## LaNdTe6, two-dimensional (2D) nanosheet
r2SCAN+D3(BJ) results
remark: doubtful
work function: 5.09 eV

## HfSe8Sn2Zr, two-dimensional (2D) nanosheet
DFT (LDA) results
work function: 6.00 eV

## MoZrSe4, sheet
rev-vdW-DF2 results
work function: 5.82 eV

## ordered Zr0.5Ti0.5Se2, two-dimensional (2D) nanosheet, -1% equibiaxial in-plane strain
DFT (LDA) results
work function: 5.54 eV